Within LDA, Ag2Cu3Al2 (P3m1) (remark: doubtful: the k-mesh, or the interpolation on it, may be too coarse) is found to have a near-Fermi-level density of states (DOS, window half-width ≈ 0.4 eV) of 0.234 states/eV per atom.
Within r²SCAN, AuLi4 (I4/m) is found to have an a of 6.201 Å, a c lattice constant of 4.155 Å, a crystallographic density Dx of 4.672 g/cc, an avg. NN distance rNN of 2.705 Å and an average distance from Au to its 12 nearest neighbors of 2.797 Å.
Within rVV10, V_Te× in Mo2SSe2Te (R3m) (pure-element reservoirs, 24-atom supercell) is found to have a defect formation enthalpy ΔHf of 1.76 eV.
Te_Sb (8-fold site) in BaCaZnSb2 (Cmc2_1) (1 in every 12 substituted) was studied in r²SCAN (remark: doubtful), where its energy of substitution equals -0.48 eV.
Cu substituting for Rh (next to 4 Rh, 8 Ti and 2 V) in Ti6VRh5 (C2/m) (1 in 15) was studied in PET-OMat-S (machine-learned potential), where its energy of substitution equals 1.53 eV.
Within HSE06, Sn_Ag (site 1 of 2) in Ag3PSe4 (Pmn2_1) (Sn doping level: 8.33%) is found to have a calculated max. energy gap near EF of 0.611 eV and a calculated HOMO-LUMO gap of 0.000 eV.
A (001) slab of NbRh (P2_1/m) (9.7-Å-thick slab) was studied in GAM (remark: doubtful: it includes the strain energy of another functional's geometry), where its specific surface energy equals 2.50 J/m^2.
Within WC, Tl_In in weberite-type MgAg2InF7 (1 in every 4 substituted) (remark: doubtful: it includes the strain energy of another functional's geometry) is found to have an energy of substitution of 2.79 eV.
Mg14InBi (P4/mmm) was studied in r²SCAN, where its a equals 6.347 Å and its c lattice constant equals 9.114 Å.
Within HSE06, Cd substituting for In in NaAgIn2Te4 (I-42m) (1 in 8) is found to have a calculated max. energy gap near EF of 1.042 eV and a calculated HOMO-LUMO gap of 0.000 eV.
Within HSE06, YNiAl2 (Cmmm) is found to have a near-Fermi-level density of states (DOS, window half-width ≈ 0.2 eV) of 0.472 states/eV per atom.
A (101) slab of ErAu4 (I4/m) (3.5-Å-thick slab) was studied in LDA, where its magnetic moment per atom equals 0.49 μB/atom.
KAgF6 (R-3m) was studied in HSEsol, where its calculated band gap equals 3.56 eV.
Pd2OCl2 (palladium(II) oxychloride) (I4_1/amd) was studied in BLYP, where its calculated band gap equals 0.66 eV.
Within r2SCAN+D3(BJ)+SOC, a (110) slab of MgHfPtZn (F-43m) (6.8-Å-thick slab) is found to have a work function Φ of 4.13 eV.
Within r²SCAN, a (11-20) slab of Ru3Pt2Ni (P3m1) (8.1-Å-thick slab) is found to have a work function Φ of 4.83 eV.
A (100) slab of HfPt7 (I4/mmm) (7.9-Å-thick slab) was studied in HSE06 (remark: doubtful: it includes the strain energy of another functional's geometry), where its specific surface energy equals 2.15 J/m^2.
Within MGGAC, V_Se× (next to 4 Ni) in Ni5GaSe8 (I-4m2) (28-site supercell) is found to have a near-Fermi-level density of states (DOS, window half-width ≈ 0.4 eV) of 0.628 states/eV per atom.
Within optPBE-vdW, Se_Te in VSiTe (P4/nmm) (1 in every 8 substituted) is found to have an energy of substitution of -0.49 eV.
Within TPSSh, a neutral Ga vacancy (site 2 of 5) in Ga5AlN5As (P3m1) (48-atom cell) (remark: doubtful) is found to have a cell spin magnetic moment of 0.500 μB and a maximum local spin moment of 0.132 μB.
Zn2AlNO2 (Cmc2_1) was studied in PBEsol, where its heat of formation equals -1.53 eV per atom.
Within PBEsol, SrMgZn (P-6m2) is found to have a heat of formation of -0.08 eV per atom.
A (110) slab of Rh3Cu4 (I4/mmm) (5.7-Å-thick slab) was studied in r²SCAN, where its calculated band gap equals 0.00 eV.
Within r2SCAN+rVV10, a (010) slab of Pb3Zn2S2Te3 (Cm) (4.1-Å-thick slab) is found to have an ionization potential (IP) of 5.27 eV.
A (110) slab of Co2Cu5 (I4/mmm) (8.8-Å-thick slab) was studied in r2SCAN+rVV10, where its work function Φ equals 4.55 eV.
Within HSE06, a (010) slab of TiV2WN2 (Imm2) (8.4-Å-thick slab) is found to have a near-Fermi-level density of states (DOS, window half-width ≈ 0.2 eV) of 0.460 states/eV per atom.
V_Ru× (site 1 of 2) in TiRu3O8 (P2/m) (pure-element reservoirs, 48-atom supercell) was studied in r2SCAN+D3(BJ)-ATM, where its defect formation enthalpy ΔHf equals 3.69 eV.
Ag_Pd in Hf4PdGa (P4/mcc) (1 in every 4 substituted) was studied in r²SCAN, where its near-Fermi-level density of states (DOS, window half-width ≈ 0.4 eV) equals 0.964 states/eV per atom.
YPd2Ge2 (I4/mmm) was studied in r²SCAN, where its a equals 4.242 Å, its c lattice constant equals 10.12 Å, its crystallographic density Dx equals 8.154 g/cc, its avg. NN distance rNN equals 2.615 Å and its shortest nearest-neighbor distance equals 2.424 Å.
TiNbNi2 (Imma) was studied in TM (remark: doubtful: it includes the strain energy of another functional's geometry), where its energy relative to the composition-weighted average of TiNi and NbNi in their P4/nmm forms equals -40.52 meV/atom.
The (11-20) surface of ScAg2InO4 (P-3m1) (8.1 Å film) was studied in PBEsol, where its specific surface energy equals 1.01 J/m^2.
Cl_S× in Mn2SCl2 (C2/m) (30-site supercell) was studied in r2SCAN+rVV10, where its average outward movement of the atoms coordinating the defect site equals 0.161 Å and its max. displacement of host atoms equals 0.176 Å.